Calculated properties

crystal, space group, case, functional, interatomic distance for the most elongated Ta–Ta neighbor pair under 0% tensile strain [Å], interatomic distance for the most elongated Ta–Ta neighbor pair under 1% tensile strain [Å], interatomic distance for the most elongated Ta–Ta neighbor pair under 2.5% tensile strain [Å], interatomic distance for the most elongated Ta–Ta neighbor pair under 5% tensile strain [Å], interatomic distance for the most elongated Ta–Ta neighbor pair under 7.5% tensile strain [Å], interatomic distance for the most elongated Ta–Ta neighbor pair under 10% tensile strain [Å]
Ta (tantalum), Im3̄m, "tensile loading in the [100] direction, uniaxial stress state", r²SCAN, 3.303, 3.336, 3.385, 3.468, 3.551, 3.633